{"formula": "orthorhombic Ba₄PbZr₅O₁₅", "sg": "#65", "xc": "PBE", "remark": "without LO-TO splitting", "ω_max(Γ) [cm^-1]": 746}